Calculated properties

When the reaction Si(OH)(OtBu)3 → Si(OH)(OtBu)2* + OtBu* (Si(OH)(OtBu)3 = tris(tert-butoxy)(hydroxy)silane) at a full inhibitor layer of butanethiol (bound by BuSH → C4H9S* + ½ H2; 6.1 per nm²), less one molecule per cell, on clean W(110) surface (1.48 nm² supercell, gas pressure 10 Pa) is calculated with transition-state theory on r2SCAN+rVV10 (remark: not checked against measurements; a surface atom is drawn up, over an unknown barrier; from a constrained structure, not a true saddle; the final products' energy is unknown; the reference layer relaxed to a lower form; with estimated vibrations), the log₁₀ of the net reaction rate per surface site (s⁻¹) at 150 °C, side reactions ignored is -81.6, the log₁₀ of the net reaction rate per surface site (s⁻¹) at 250 °C, side reactions ignored is -66.8 and the log₁₀ of the net reaction rate per surface site (s⁻¹) at 350 °C, side reactions ignored is -56.8.
We ran transition-state theory on r2SCAN+rVV10 on the reaction O-H* + Hf(NMe2)4 → O-Hf(NMe2)3* + HNMe2 (Hf(NMe2)4 = tetrakis(dimethylamido)hafnium) at a full inhibitor layer of (dimethylamino)dimethyl(octyl)silane (bound by SiMe2(nOct)(NMe2) + H* → SiC10H23* + C2H7N; 2.8 per nm²) on OH-terminated amorphous SiO$_2$ (4.1 OH nm⁻²) (1.45 nm² supercell, gas pressure 10 Pa) (remark: not checked against measurements; a higher saddle may lie on the way; an unconfirmed saddle; one patch of a glass that a learned potential made; the separated products may be too high; the slab has a lower form; with estimated vibrations) and found that its log₁₀ of the net reaction rate per surface site (s⁻¹) at 150 °C, side reactions ignored is -27.0, its log₁₀ of the net reaction rate per surface site (s⁻¹) at 250 °C, side reactions ignored is -22.9 and its log₁₀ of the net reaction rate per surface site (s⁻¹) at 350 °C, side reactions ignored is -20.1.
When the reaction [CH3O]* + Mo(CO)6 → [CH3O]Mo(CO)5* + CO at a full inhibitor layer of trimethoxy(propyl)silane (bound by Si(nPr)(OMe)3 → SiC5H13O2* + CH3O*; 1.7 per nm²), less one molecule per cell, on clean TiN(100) surface (1.78 nm² supercell, gas pressure 10 Pa) is calculated with transition-state theory on rev-vdW-DF2//r2SCAN+rVV10 (remark: not checked against measurements; an upper limit; other bonds change too; with estimated vibrations), the log₁₀ of the net reaction rate per surface site (s⁻¹) at 150 °C, side reactions ignored is 2.9, the log₁₀ of the net reaction rate per surface site (s⁻¹) at 250 °C, side reactions ignored is 2.8 and the log₁₀ of the net reaction rate per surface site (s⁻¹) at 350 °C, side reactions ignored is 2.8.
We ran transition-state theory on r2SCAN+rVV10 on the reaction Ru(acac)3 → C15H20O6Ru* + H* (by C-H scission; Ru(acac)3 = tris(acetylacetonato)ruthenium) at a full inhibitor layer of acetic acid (bound by AcOH → C2H3O2* + ½ H2; 7.6 per nm²), less one molecule per cell, on clean Ru(0001) surface (1.57 nm² supercell, gas pressure 10 Pa) (remark: not checked against measurements; assumes that the H is carried off; with estimated vibrations) and found that its log₁₀ of the net reaction rate per surface site (s⁻¹) at 150 °C, side reactions ignored is -7.3, its log₁₀ of the net reaction rate per surface site (s⁻¹) at 250 °C, side reactions ignored is -7.2 and its log₁₀ of the net reaction rate per surface site (s⁻¹) at 350 °C, side reactions ignored is -7.1.